Computed values

formula & space group & system & functional & remark & surface energy [J m-2] \\
\hline
Sc$_3$Rh$_4$Zn(0001) & R$\bar{3}$m & - & r2SCAN meta-GGA & - & 2.02 \\
ordered HgTe$_{0.75}$Se$_{0.25}$(110) & P$\bar{4}$m2 & - & r2SCAN+rVV10 & - & 0.22 \\
BaZnGaF$_7$(10$\bar{1}$) & P2$_1$/c & - & r2SCAN meta-GGA & perhaps lowered by a distortion & 0.55 \\
Fe5Ir & Cmmm & (131) surface & r2SCAN meta-GGA & - & 2.52 \\
CdGa$_2$GeAs$_4$(110) & I$\bar{4}$2m & - & r2SCAN+rVV10 & - & 0.77 \\
CBr$_3$F(111) & Pnma & - & r2SCAN+rVV10 & - & 0.11 \\
ordered Mg$_{0.75}$Cd$_{0.25}$Rh(01$\bar{1}$5) & R$\bar{3}$m & - & r2SCAN meta-GGA & - & 1.76 \\
Tm$_4$PdTl(111) & F$\bar{4}$3m & - & r2SCAN meta-GGA & - & 1.12 \\
BaMg10Ag2 & Fmmm & (101) surface & r2SCAN meta-GGA & - & 0.75 \\
Hf$_3$AlC(130) & Cmcm & - & r2SCAN meta-GGA & - & 2.06 \\
SmVO4 & I41/amd & (310) surface & r2SCAN meta-GGA & - & 0.78 \\
ZrSe3 & P21/m & (001) surface & r2SCAN+rVV10 & - & 0.17 \\
ScHfRh2 & Fm-3m & (111) surface & r2SCAN meta-GGA & - & 1.80 \\
Mg2Pd3Au & Cmmm & (131) surface & r2SCAN meta-GGA & - & 1.28 \\
ScNbN2 & P63/mmc & (10-11) surface & r2SCAN meta-GGA & - & 2.57 \\
Y$_2$SiSe(101) & I4$_1$/amd & - & r2SCAN meta-GGA & - & 0.96 \\